First-principles data

Co2YGe2 [No. 139] by DFT-PBEsol → E_form -0.68 eV atom⁻¹
CdSb [No. 61], (010) surface plane, 8.3 Å thick film by DFT-HSE06 → electron affinity (EA) 3.63 eV